First-principles data

An I-on-Te substitution (ITe) (site 1 of 2) in YSc2In3Te6 [C2/m] (1 of 18 replaced) was studied in DFT (LDA), where its calculated gap between filled and empty levels equals 0.000 eV.
Within DFT (LDA), a neutral Sn-on-Ge antisite (SnGe) (next to 6 Se) in ordered Sn0.5Ge0.5S0.75Se1.25 [P3m1] (36 atoms per supercell) is found to have a calculated gap between filled and empty levels of 0.079 eV.
Within DFT-HSE06, a Ga-on-Sn substitution (GaSn) (site 3 of 4) in Sn4Si4CGe7 [Cm] (25% Ga substitution) is found to have a calculated gap between filled and empty levels of 0.000 eV.
A neutral Bi interstitial in Bi3Sb3Se2Te7 [P1] (30-atom cell) was studied in DFT (LDA), where its calculated gap between filled and empty levels equals 0.000 eV and its calculated widest gap near the Fermi level equals 0.222 eV.
Within DFT-r2SCAN, a Bi-on-Si substitution (BiSi) in ordered Sn1.5Si1.5N4 [P-6] (1 of 6 replaced) is found to have a calculated gap between filled and empty levels of 0.000 eV.
A neutral Ga monovacancy (VGa) (site 2 of 3) in ordered In0.25Ga0.75Sb [Pm] (32 atoms per supercell) was studied in DFT-PBEsol, where its calculated gap between filled and empty levels equals 0.000 eV.
Within DFT-PBEsol, a Co-on-Hg substitution (CoHg) in metacinnabar (mercury(II) sulfide) (1 of 16 replaced) is found to have a calculated gap between filled and empty levels of 0.000 eV.
Ag2GeS2Te [Imm2] was studied in DFT (LDA), where its calculated gap between filled and empty levels equals 0.000 eV.
A neutral Pb-on-Se antisite (PbSe) (site 2 of 2) in Pb7Se4Te3 [Immm] (28 atoms per supercell) was studied in DFT (LDA), where its calculated gap between filled and empty levels equals 0.000 eV.
Within DFT (LDA), an As-on-N substitution (AsN) (site 2 of 4) in Ga7N4P3 [Cm] (1 of 12 replaced) is found to have a calculated gap between filled and empty levels of 0.000 eV.
Au substituting for Hf in 1T-HfS2 [P-3m1] (1 in 9) was studied in rVV10, where its calculated gap between filled and empty levels equals 0.159 eV.
An As-on-Te substitution (AsTe) (site 4 of 4) in ordered Hg0.125Zn0.875S0.5Te0.5 [P3m1] (1 of 12 replaced) was studied in B3LYP, where its calculated gap between filled and empty levels equals 0.000 eV.
The neutral Cu interstitial (Cu_i) in Sn5Ge7 [P3m1] (36 atoms per supercell) was studied in DFT-r2SCAN, where its calculated gap between filled and empty levels equals 0.000 eV.
A neutral As-on-Al antisite (next to 3 As and 1 Sb) in Al6As5Sb [C222] (24-atom cell) was studied in DD-PBE0, where its calculated gap between filled and empty levels equals 0.162 eV.
A neutral As monovacancy (VAs) (site 2 of 5) in Ga3Al3As5Sb [Pm] (24 atoms per supercell) was studied in DFT-HSE06, where its calculated gap between filled and empty levels equals 0.000 eV.
A S-on-Te substitution (STe) (site 1 of 4) in ordered In0.875Ga0.125Te0.5Se0.5 [Pm] (1 of 8 replaced) was studied in rVV10 (remark: doubtful: the k-points may have missed a band edge, or a crossing of bands), where its calculated gap between filled and empty levels equals 0.030 eV.
Within DFT-PBEsol, an Au-on-Pd substitution (AuPd) in SrPdF5 [C2/c] (16.7% Au substitution) (remark: doubtful: the run may have ended in a false, metastable or unconverged electronic or spin state) is found to have a calculated gap between filled and empty levels of 0.021 eV.
Within DFT-HSE06, a Ge-on-Hg substitution (GeHg) in stannite Cu2HgSnTe4 (1 of 4 replaced) is found to have a calculated gap between filled and empty levels of 0.000 eV.
Within HSE12, Cu2ZnSnSSe3 [P1] is found to have a calculated gap between filled and empty levels of 1.316 eV.
Within HISS, a neutral Si monovacancy (VSi) (site 2 of 2) in keatite (silicon(IV) oxide) (36 atoms per supercell) is found to have a calculated gap between filled and empty levels of 4.588 eV, a net spin moment of the cell of 4 μB and a largest spin moment on one atom of 0.765 μB.
A neutral Sn-on-Sb antisite in a sheet of SnBiSbTe4 (28-atom cell) was studied in HISS (remark: doubtful: the k-mesh, or the interpolation on it, may be too coarse), where its calculated gap between filled and empty levels equals 0.034 eV.
A Pb-on-Au substitution (PbAu) in AuCoS2 [P2/c] (1 of 8 replaced) was studied in WC, where its calculated gap between filled and empty levels equals 0.000 eV.
Within DFT-r2SCAN, an As-on-Te substitution (AsTe) (site 2 of 2) in Ag2ZnSnSTe3 [Cm] (1 of 12 replaced) is found to have a calculated gap between filled and empty levels of 0.000 eV.
A Hg-on-Ag substitution (HgAg) in AgH3NBr [P2_1/m] (1 of 8 replaced) was studied in DFT-HSE06, where its calculated gap between filled and empty levels equals 1.029 eV, its net spin moment of the cell equals 1 μB and its largest spin moment on one atom equals 0.242 μB.
Within DFT-PBEsol, a Cd-on-Hg substitution (CdHg) (next to 1 S and 3 Se) in Hg3SSe2 [Cm] (1 of 18 replaced) is found to have a calculated gap between filled and empty levels of 0.000 eV.
Ir substituting for Si in chalcopyrite MgSiP2 [I-42d] (1 in 10) was studied in GAM, where its calculated gap between filled and empty levels equals 0.000 eV.
Sn2Ge4SeTe5 [Pm] was studied in DFT-PBEsol, where its calculated gap between filled and empty levels equals 0.000 eV.
Within DFT-HSE06, Mn substituting for Fe in Cs2RbFeF6 [Fm-3m] (1 in 4) is found to have a calculated gap between filled and empty levels of 3.373 eV, a net spin moment of the cell of 19 μB and a largest spin moment on one atom of 4.271 μB.
An Ag-on-Ca substitution (AgCa) in calcium metastannate [R-3] (1 of 8 replaced) was studied in r2SCAN50, where its calculated gap between filled and empty levels equals 4.640 eV, its net spin moment of the cell equals 1 μB and its largest spin moment on one atom equals 0.667 μB.
Within optB88-vdW, an Y-on-vanadium substitution (Y_V) in α-vanadia (1 of 8 replaced) is found to have a calculated gap between filled and empty levels of 0.000 eV.
Within rVV10, an Au-on-In substitution (AuIn) (site 2 of 2) in rhombohedral indium(II) selenide (25% Au substitution) is found to have a calculated gap between filled and empty levels of 0.000 eV.
Within HSE12s, Ga4Al3AsSb6 [P1] is found to have a calculated gap between filled and empty levels of 0.051 eV.